Simulation summary

the gas-phase dissociation SiF(NH3)⁻ (in loosely held pieces) → Si(NH3)⁻ (as loosely held pieces) + F was studied in ωB97M-V//ωB97X-D3(BJ) (remark: not checked against measurements), where its dissociation energy at 0 K equals 5.63 eV.
Within ωB97M-V//ωB97X-D3(BJ), the gas-phase dissociation SnH2(vinyl)⁺ → SnH(vinyl)⁺ (rearranged) + H (remark: not checked against measurements) is found to have a dissociation energy at 0 K of 1.55 eV.
Within ωB97M-V//ωB97X-D3(BJ), the gas-phase dissociation Si(SiMe3)F2⁻ → Si(SiMe3)F⁻ + F (remark: not checked against measurements) is found to have a dissociation energy at 0 K of 6.08 eV.
the gas-phase reaction PbCl$_{4}$⁻ → PbCl$_{3}$⁻ + Cl was studied in ωB97M-V//ωB97X-D3(BJ) (remark: not checked against measurements), where its dissociation energy at 0 K equals 1.48 eV.
the gas-phase release of a singly charged fluorine cation from ZrFCl$_{3}$⁺ to form ZrCl$_{3}$ was studied in ωB97M-V//ωB97X-D3(BJ) (remark: not checked against measurements), where its dissociation energy at 0 K equals 12.56 eV.
Within ωB97M-V//ωB97X-D3(BJ), the gas-phase dissociation WOCl4(AsH3)⁺ (in loosely held pieces) → WOCl3(AsH3) + Cl⁺ (remark: not checked against measurements; DFT may falsely share the charge between the ion's pieces) is found to have a dissociation energy at 0 K of 6.16 eV.
the gas-phase release of a singly charged chlorine cation from GaCl$_{2}$(OH)⁺ to form GaCl(OH) was studied in ωB97M-V//ωB97X-D3(BJ) (remark: not checked against measurements), where its dissociation energy at 0 K equals 5.99 eV.
the gas-phase dissociation Zn(CH2Ph)Cl⁺ → Zn(CH2Ph)⁺ + Cl was studied in ωB97M-V//ωB97X-D3(BJ) (remark: not checked against measurements), where its dissociation energy at 0 K equals 3.22 eV.
Within ωB97M-V//ωB97X-D3(BJ), the gas-phase reaction GeHBr$_{3}$⁻ → GeBr$_{3}$⁻ + H (remark: not checked against measurements) is found to have a dissociation energy at 0 K of 1.00 eV.
Within ωB97M-V//ωB97X-D3(BJ), the gas-phase reaction SnCl$_{3}$(OH)⁻ → SnCl$_{2}$(OH)⁻ + Cl (remark: not checked against measurements) is found to have a dissociation energy at 0 K of 2.03 eV.
Within ωB97M-V//ωB97X-D3(BJ), the gas-phase release of a singly charged iodine cation from AlF$_{2}$I⁺ to form AlF$_{2}$ (remark: not checked against measurements) is found to have a dissociation energy at 0 K of 3.67 eV.
the gas-phase dissociation ZnCl2(thf)⁻ → ZnCl(thf) + Cl⁻ (thf: tetrahydrofuran) was studied in ωB97M-V//ωB97X-D3(BJ) (remark: not checked against measurements), where its dissociation energy at 0 K equals 1.66 eV.
the gas-phase dissociation C6F5⁺ → C6F4⁺ (SMILES Fc1c#cc(F)c(F)c1F) + F (parent molecule: pentafluorophenyl radical) was studied in ωB97M-V//ωB97X-D3(BJ) (remark: not checked against measurements; a ground state's spin is unsure; spin-contaminated), where its dissociation energy at 0 K equals 4.05 eV.
Within ωB97M-V//ωB97X-D3(BJ), the gas-phase dissociation GaMe(iBu)⁺ → Ga(iBu)⁺ + CH3 (remark: not checked against measurements) is found to have a dissociation energy at 0 K of 3.01 eV.
Within ωB97M-V//ωB97X-D3(BJ), the gas-phase dissociation MoCl2(NMe2)⁺ → MoCl(NMe2)⁺ + Cl (remark: not checked against measurements) is found to have a dissociation energy at 0 K of 3.51 eV.
Within ωB97M-V//ωB97X-D3(BJ), CF elimination from gaseous C$_{2}$F$_{3}$⁺ yielding CF$_{2}$⁺ (parent molecule: trifluorovinyl radical) (remark: not checked against measurements; a ground state's spin is unsure) is found to have a dissociation energy at 0 K of 4.20 eV.
the gas-phase dissociation SnCpMe3⁺ → SnMe3⁺ + Cp was studied in ωB97M-V//ωB97X-D3(BJ) (remark: not checked against measurements), where its dissociation energy at 0 K equals 1.30 eV.
Within ωB97M-V//ωB97X-D3(BJ), the gas-phase dissociation SiMe3F⁺ → SiMe2F⁺ + CH3 (remark: not checked against measurements) is found to have a dissociation energy at 0 K of 0.90 eV.
Within ωB97M-V//ωB97X-D3(BJ), loss of Cl⁻ from gaseous RuCl2(CO)2⁻ to give RuCl(CO)2 (remark: not checked against measurements) is found to have a dissociation energy at 0 K of 2.47 eV.
Within ωB97M-V//ωB97X-D3(BJ), the gas-phase dissociation Nb(NtBu)H2⁻ → NbH2⁻ + NtBu (remark: not checked against measurements; unsure, as CCSD(T) disagrees) is found to have a dissociation energy at 0 K of 5.72 eV.
the gas-phase dissociation CF2ICF2I⁻ (in loosely held pieces) → CF2ICFI + F⁻ (parent molecule: tetrafluoro-1,2-diiodoethane) was studied in ωB97M-V//ωB97X-D3(BJ) (remark: not checked against measurements), where its dissociation energy at 0 K equals 3.50 eV.
the gas-phase dissociation Ru(EtCp)Me(CO)⁻ → Ru(EtCp)(CO)⁻ + CH3 was studied in ωB97M-V//ωB97X-D3(BJ) (remark: not checked against measurements), where its dissociation energy at 0 K equals 2.73 eV.
gas-phase bond cleavage in TaCl$_{3}$Br$_{2}$⁻ yielding TaCl$_{3}$Br + Br⁻ was studied in ωB97M-V//ωB97X-D3(BJ) (remark: not checked against measurements), where its dissociation energy at 0 K equals 2.34 eV.
Within ωB97M-V//ωB97X-D3(BJ), loss of neutral CO from MoBr(CO)4⁻ to form MoBr(CO)3⁻ in the gas phase (remark: not checked against measurements) is found to have a dissociation energy at 0 K of 1.03 eV.
the gas-phase dissociation MoOS⁻ → MoS + O⁻ was studied in ωB97M-V//ωB97X-D3(BJ) (remark: not checked against measurements), where its dissociation energy at 0 K equals 7.12 eV.
Within ωB97M-V//ωB97X-D3(BJ), the gas-phase release of a singly charged fluorine cation from SbF$_{2}$Cl⁺ to form SbFCl (remark: not checked against measurements) is found to have a dissociation energy at 0 K of 10.92 eV.
the gas-phase dissociation Se(vinyl)2⁻ → Se(vinyl)⁻ + C2H3 was studied in ωB97M-V//ωB97X-D3(BJ) (remark: not checked against measurements; the ion is at best metastable), where its dissociation energy at 0 K equals 0.25 eV.
loss of neutral CO from Mo(CO)(N2)⁻ to form Mo(N2)⁻ in the gas phase was studied in ωB97M-V//ωB97X-D3(BJ) (remark: not checked against measurements; a ground state's spin is unsure; spin-contaminated), where its dissociation energy at 0 K equals 1.08 eV.
the gas-phase dissociation Ru(CO)(CNMe)⁺ → Ru(CNMe)⁺ + CO (CNMe: methyl isocyanide) was studied in ωB97M-V//ωB97X-D3(BJ) (remark: not checked against measurements; unsure, as CCSD(T) disagrees), where its dissociation energy at 0 K equals 1.68 eV.
Within ωB97M-V//ωB97X-D3(BJ), the gas-phase dissociation Si(vinyl)Cl⁺ → SiCl + C2H3⁺ (remark: not checked against measurements) is found to have a dissociation energy at 0 K of 3.57 eV.
Within ωB97M-V//ωB97X-D3(BJ), gas-phase bond cleavage in PClBr$_{2}$⁻ yielding PClBr + Br⁻ (remark: not checked against measurements) is found to have a dissociation energy at 0 K of 0.90 eV.
the gas-phase dissociation TaO(NH2)3⁺ → Ta(NH2)3⁺ + O was studied in ωB97M-V//ωB97X-D3(BJ) (remark: not checked against measurements), where its dissociation energy at 0 K equals 4.91 eV.